Calculated properties

Within HSE06-D3(BJ)//r2SCAN+rVV10, the etch step (*N)2SiCl2 + HCl(g) → (*N)SiCl3 + *NH (HCl breaking the Si-N back bond; once the site has reacted with 1 HCl; the site also has a dative bond to *NH2) on β-phase Si3N4 (0001) surface functionalized with chlorine at 6.0 atoms/nm² and NH at 6.0 groups/nm² (A_cell = 1.50 nm²) (remark: r2SCAN+rVV10 missed its lab check on barriers; a barrierless path may exist; a higher saddle may lie on the way; includes the relief of any strain from the step before; other bonds change too; the saddle covers only a later part of the step; the saddle covers only part of the step) is found to have a reverse activation energy of 3.23 eV. Within r2SCAN+rVV10, the band of the umbrella of CH3 bonded to N (mixed with the antisymmetric deformation of CH3 bonded to N; 7 modes per cell) at the reacting site after the step Ti(NMe2)4 → Ti(NMe2)3* + NMe2* on pristine Ir(111) slab (1.0 nm² per periodic cell) (remark: such values missed their lab check in r2SCAN+rVV10; the product may have lower forms) is found to have an intensity-weighted ⟨ν̃_harm⟩ of 1426 cm-1 and a ν̃_harm with H replaced by ²H of 1057 cm-1. A lanthanum–sodium defect pair (LaCa–NaCa) in cubic calcium fluoride (charge 0, atom: F with 3 Ca at 2.40 Å and 1 La at 2.41 Å, 2.4 Å from the defect) was studied in r2SCAN ΔSCF (remark: such values missed their lab check, which had only other elements), where its ΔBE(F 1s) vs. defect-free bulk equals 0.50 eV, its initial-state term of ΔEB(F 1s) (defective minus perfect crystal) equals 0.65 eV and its final-state relaxation contribution to the F 1s BE shift from the perfect-lattice value equals -0.15 eV. Within LAK, Cl on O's site in a stack of amorphous HfO2 between TiN(001) electrodes (2.4 Å from the electrode's outer plane at interface 1, at a site bonded to 2 Hf + 1 Ti, 8.6×10¹³ per cm²) (remark: one site in one model) is found to have an electron transfer to the electrode from the defect (QTAIM/Bader), number of electrons of 0.47 and a Bader charge of the Cl atom of -0.74 e.